Computed values

HfZrO4 (Pc, #7), silicon at the hafnium position next to tungsten at the hafnium position, polar orthorhombic phase, Hf and Zr in alternate (001) planes, charge -1, spin 3/2, about C1 symmetry, nucleus: Zr with 7 O at 2.05 to 2.28 Å, 3.42 Å from the atom with the most spin by r²SCAN on HSE06 geometries (remark: not checked against measurements) => quadrupole coupling eQVzz/h of ⁹¹Zr 14.2 MHz
HfO2 (Pca21), Ti on Hf's site next to Zr on Hf's site, charge -1, spin 1/2, about C1 symmetry, nucleus: Zr with 7 O at 2.04 to 2.30 Å, part of the defect, 3.73 Å from the atom with the most spin by HSE (remark: not checked against measurements; the electron may be partly the host's own) => quadrupole coupling eQVzz/h of ⁹¹Zr -22.3 MHz, field-gradient asymmetry η 0.88
hexagonal La2O3 (P-3m1), Zr on La's site, charge 0, spin 1/2, about Cs symmetry, nucleus: Zr with 5 O at 2.06 to 2.17 Å, part of the defect and with the most spin by PBEsol on HSE06 geometries (remark: not checked against measurements; this charge is never the stable one) => quadrupole coupling eQVzz/h of ⁹¹Zr -65.3 MHz
monoclinic ZrO2 (P21/c), Co on Zr's site, charge -2, spin 3/2, about C1 symmetry, nucleus: Zr with 7 O at 1.97 to 2.34 Å, 3.85 Å from the atom with the most spin by DD-PBE0 on HSE06 geometries (remark: not checked against measurements) => quadrupole coupling eQVzz/h of ⁹¹Zr -23.0 MHz
C-type Y2O3, germanium at the yttrium position next to zirconium at the yttrium position, charge +1, spin 1/2, on the Y site with 6 O at a mean 2.28 Å and the Y site with 6 O at a mean 2.28 Å, about C1 symmetry, nucleus: Zr with 6 O at 2.00 to 2.21 Å, part of the defect, 3.87 Å from the atom with the most spin by HSE (remark: this charge is never the stable one) => quadrupole coupling eQVzz/h of ⁹¹Zr -43.3 MHz, field-gradient asymmetry η 0.55, net spin on the atom (in its Voronoi cell) 0.005 electrons, net d spin on the atom (in its PAW sphere) 0.004 electrons